Computed values

MnPt4Ni5 (space group P4/m, no. 83), (101) surface plane, film 9.2 angstroms in thickness by HSE (remark: doubtful: it includes the strain energy of another functional's geometry) -> surface energy 1.66 J/m²
MnAu3 (space group Fmmm, no. 69) by HSE -> density of states within about 0.4 eV of the Fermi level 0.213 states/eV per atom, largest spin moment on one atom 4.572 μB